According to r2SCAN meta-GGA, Al substituting for Ru at the RuAl(110)/Si-terminated 3C-SiC(111) coincidence interface (one antisite atom per 1.64 nm², 13:20 coincidence of surface cells, 16.1° rotation, SiC strained by 0.8% and -1.3%) (remark: this method missed its lab check; an idealized interface, with no sites tried inside the SiC; the host has moments that may be an artifact) has a Rice-Wang change in the work of separation per antisite atom (negative if embrittling) (antisite atom on the RuAl fracture surface) of -0.70 eV and a change in the work of separation per area (antisite atom on the RuAl fracture surface) of -0.07 J/m².
According to RPBE, Ni replacing Si at the Σ5 (310) symmetric tilt boundary about [001] in fluorite-structured NiSi2 (areal concentration: one antisite defect in every 0.92 nm²) (remark: not checked against measurements; the fracture surfaces are metastable; the cut leaves faces that lie above the crystal's plain ones) has a Rice-Wang change in the work of separation per antisite atom (negative if embrittling) (antisite atom at its most stable site on either fracture surface) of -0.06 eV.